ωB97M-V/C-PCM//B3LYP-D4 gives the aqueous reaction in which F⁻ breaks the Ge-Ge bond of the Ge model cluster Ge(GeH3)(OH)2-GeH3 (no added explicit water, 1 mol L⁻¹ etchant, associative reaction path) (remark: this method missed its lab check; with so few waters the separated reactants lie too high, so the etchant seems too reactive) a Gibbs free energy of association of the separated reactants into the reactant complex at 25 °C of -24.8 kJ/mol, a relative Gibbs energy of TS1 (Ge-F formation, 25 °C, separated reactants taken as zero) of -14.5 kJ/mol, a Gibbs free energy of the first intermediate (adduct) relative to the separated reactants at 25 °C of -32.2 kJ/mol, a relative Gibbs energy of TS2 (Ge-Ge cleavage, 25 °C, separated reactants = 0) of 12.6 kJ/mol, a ΔG(IM2) relative to isolated reactants (bond cleaved, new group on central atom, T = 25 °C) of 9.6 kJ/mol and a free energy of the third activated complex (H transfer) relative to the sum of the individual reactant free energies at 25 °C of 41.5 kJ/mol.

DLPNO-CCSD(T)/CBS//B3LYP-D4 plus ωB97M-V/SMD solvation gives B-O bond cleavage in B(OH)2-OSi(OH)3 (a borosilicate glass cluster model) by F⁻ in aqueous solution (2 extra explicit H2O, [etchant] = 1 M, associative pathway) (remark: this method missed its lab check) a Gibbs free energy of association of the separated reactants into the reactant complex at 25 °C of -6.1 kJ/mol, a relative Gibbs energy of TS1 (B-F formation, 25 °C, separated reactants taken as zero) of 22.6 kJ/mol, a G_rel of the intermediate (adduct, 25 °C, separated reactants as reference) of -14.0 kJ/mol, a Gibbs energy of the B–O cleavage transition state (TS2) at 25 °C measured from the reactants at infinite separation of 59.8 kJ/mol and a ΔGPC relative to isolated reactants (T = 25 °C) of -8.6 kJ/mol.

LC-ωPBE-D3(BJ)/SMD//B3LYP-D4 predicts that the silicon nitride wet-etch step in which aqueous HF with HCl breaks the Si-N bond of the model cluster Si(NH2)(OH)2-NHSiH3 (3 additional explicit water molecules, 1 M preassociated etchant, associative pathway) (remark: this method missed its lab check) has a Gibbs free energy of association of the separated reactants into the reactant complex at 25 °C of -30.7 kJ/mol, a G_rel of the Si–F bond-forming, H-transfer transition state TS1 (25 °C, zero at separated reactants) of -15.6 kJ/mol, a Gibbs free energy of the first intermediate (adduct) relative to the separated reactants at 25 °C of -46.5 kJ/mol, a ΔG of the second intermediate vs. separated reactants (adduct, 25 °C) of -81.5 kJ/mol and a ΔGPC relative to isolated reactants (T = 25 °C) of -107.5 kJ/mol.

LC-ωPBE-D3(BJ)/SMD//B3LYP-D4 predicts that the aqueous oxidation of the Si-H bond of Si-H on the dimer of a nine-atom cage cut from Si(100) and capped with H (a cluster model of silicon) by H2O2 with HF (+3 explicit H2O, [preassociated etchant] = 1 M, one-step oxidation) (remark: this method missed its lab check) has a Gibbs free energy of association of the separated reactants into the reactant complex at 25 °C of 17.2 kJ/mol, a Gibbs energy of activation Δ‡G from separate reactants (T = 25 °C, making Si–O and H–O, breaking Si–H and O–O, transferring 4 H) of 158.8 kJ/mol and a ΔGPC relative to isolated reactants (T = 25 °C) of -386.4 kJ/mol.

LC-ωPBE-D3(BJ)/SMD//B3LYP-D4 predicts that the aqueous cleavage of the Ti-O bond of Ti(OH)3-OSi(OH)3 (a cluster model of a silicate of Ti) by H2O2 (keeping its O-O bond) (3 further explicit waters, etchant at 1 mol/L, a path on which the metal first binds the new group) (remark: this method missed its lab check; includes the metal's uptake of water; the metal may hold too few waters; forms with a further bridge, which can be much lower, were left out) has a Gibbs free energy of association of the separated reactants into the reactant complex at 25 °C of 10.4 kJ/mol, a relative Gibbs energy of TS1 (Ti-O formation, 25 °C, separated reactants taken as zero) of 17.4 kJ/mol, a ΔG for forming the first intermediate, with the bond unbroken and a new non-water ligand on the metal, from the separate reactants at 25 °C of 8.5 kJ/mol, a Gibbs energy ΔG of transition state 2 (transfer of hydrogen) relative to the infinitely separated reactants at 25 °C of 30.5 kJ/mol, a relative Gibbs energy ΔG of INT2 (bond uncleaved, incoming non-water group bound to the metal, 25 °C, separated reactants as zero) of -7.6 kJ/mol and a free energy of the third activated complex (H transfer) relative to the sum of the individual reactant free energies at 25 °C of 0.1 kJ/mol.

PBE0-D3(BJ)/SMD//B3LYP-D4 gives the aqueous cleavage of the Al-Sb bond of AlCl2(H2O)-SbH2 (a cluster model of AlSb) by HCl (3 further explicit waters, etchant at 1 mol/L, its parts already together, direct path with no adduct) (remark: this method missed its lab check; includes the metal's uptake of water; the metal may hold too few waters) a Gibbs free energy of association of the separated reactants into the reactant complex at 25 °C of 0.4 kJ/mol, a Gibbs energy at 25 °C of the hydrogen-transfer transition state TS1 with respect to the infinitely separated reactants of 24.4 kJ/mol, a ΔG(intermediate) vs. separated reactants (bond intact, no new ligand on the metal except H2O, 25 °C) of -51.6 kJ/mol, a Gibbs energy of the second transition state relative to the separated reactants, Al–Cl forms and Al–Sb breaks, 25 °C of 6.7 kJ/mol and a ΔGPC relative to isolated reactants (T = 25 °C) of -76.2 kJ/mol.

ωB97M-V/SMD//B3LYP-D4 predicts that the rupture of the Si–N linkage upon H2F3⁻ attack on Si(OH)F2–NHSiH3 (a molecular model of silicon nitride) in aqueous media (3 extra explicit H2O, [etchant] = 1 M, associative pathway) (remark: this method missed its lab check) has a Gibbs free energy of association of the separated reactants into the reactant complex at 25 °C of 15.3 kJ/mol, a relative Gibbs energy of TS1 (Si-F formation, 25 °C, separated reactants taken as zero) of 23.9 kJ/mol, a Gibbs free energy of the first intermediate (adduct) relative to the separated reactants at 25 °C of 0.4 kJ/mol, a G(TS2, 2 H transfers) − G(separated reactants) at 25 °C of 10.5 kJ/mol, a ΔG of the second intermediate vs. separated reactants (adduct, 25 °C) of -20.3 kJ/mol and a ΔGPC relative to isolated reactants (T = 25 °C) of -57.0 kJ/mol.

ωB97M-V/C-PCM//B3LYP-D4 predicts that the aqueous cleavage of the Zn-O bond of Zn(OH)(H2O)2-OGa(OH)2(H2O) (a cluster model of an oxide of In, Ga, Zn or Sn, such as IGZO or ITO) by H2O2 (keeping its O-O bond) (with 3 extra explicit water molecules and 1 M etchant, route where the new group first attaches to the metal) (remark: this method missed its lab check; includes the metal's uptake of water; the metal may hold too few waters; forms with a further bridge, which can be much lower, were left out) has a Gibbs free energy of association of the separated reactants into the reactant complex at 25 °C of -20.5 kJ/mol and a ΔGPC relative to isolated reactants (T = 25 °C) of -1.3 kJ/mol.

r²SCAN-D4/SMD//B3LYP-D4 predicts that Si–N bond hydrolysis of the Si₃N₄ cluster model Si(NHSiH3)2(OH)–NHSiH3 in water, assisted by CH₃COOH (3 extra explicit H2O, [etchant] = 1 M, associative pathway) (remark: this method missed its lab check) has a Gibbs free energy of association of the separated reactants into the reactant complex at 25 °C of 14.8 kJ/mol, a G_rel of the Si–O bond-forming, H-transfer transition state TS1 (25 °C, zero at separated reactants) of 56.2 kJ/mol, a G_rel of the intermediate (adduct, 25 °C, separated reactants as reference) of 22.2 kJ/mol and a ΔGPC relative to isolated reactants (T = 25 °C) of -20.9 kJ/mol.

ωB97M-V/SMD//B3LYP-D4 predicts that the aqueous cleavage of the Si-N bond of Si(OSi(OH)3)(OH)2-NHSiH3 (a cluster model of nitride with silica on it) by HF2⁻ with NH4⁺ (3 further explicit waters, etchant at 1 mol/L, its parts already together, associative path) (remark: this method missed its lab check) has a Gibbs free energy of association of the separated reactants into the reactant complex at 25 °C of 10.9 kJ/mol, a relative Gibbs energy of TS1 (Si-F formation, 25 °C, separated reactants taken as zero) of 43.0 kJ/mol, a G_rel of the intermediate (adduct, 25 °C, separated reactants as reference) of -7.0 kJ/mol, a Gibbs energy of the Si–N cleavage transition state (TS2) at 25 °C measured from the reactants at infinite separation of -4.6 kJ/mol and a ΔGPC relative to isolated reactants (T = 25 °C) of -33.6 kJ/mol.

LC-ωPBE-D3(BJ)/SMD//B3LYP-D4 predicts that the aqueous oxidation of the Ge-Si bond of GeH2-Si on an edge of a ten-atom cage cut from silicon and capped with H, as on a (100) face, with Si elsewhere (a cluster model of SiGe) by H2O2 (stepwise oxidative pathway, 1 M etchant, 3 added explicit waters) (remark: this method missed its lab check) has a Gibbs free energy of association of the separated reactants into the reactant complex at 25 °C of 25.5 kJ/mol, a Gibbs energy change on forming the intermediate (bond not yet broken) from the isolated reactants at 25 °C of 109.5 kJ/mol, a Gibbs energy of the second transition state relative to the separated reactants (Ge-O forms, Ge-Si breaks, O-O breaks and H transfer, 25 °C) of 157.5 kJ/mol and a ΔGPC relative to isolated reactants (T = 25 °C) of -367.4 kJ/mol.

LC-ωPBE-D3(BJ)/SMD//B3LYP-D4 gives the aqueous cleavage of the P-O bond of PO(OH)2-OPO(OH)2 (a cluster model of phosphosilicate glass) by F⁻ (3 extra explicit H2O, [etchant] = 1 M, associative pathway) (remark: this method missed its lab check) a Gibbs free energy of association of the separated reactants into the reactant complex at 25 °C of -56.7 kJ/mol.